Q: What does r²SCAN, with a core hole give for Ho2Mg (#63)?
A: The mean Mg 2p3/2 core-level binding energy from core-hole calculations is 48.58 eV and the range of Mg 2p3/2 core-level binding energies across sites is 0.00 eV.